1. monoclinic Cl12 Ge2 Pd1 Rb2 (C2/m): r2SCAN+rVV10 cell volume per atom 29.3 Å³ per atom